Task: estimate the HSE06 hybrid DFT result for Ag7MgAl7RuF32 in #1.
Answer: calculated bandgap energy 3.04 eV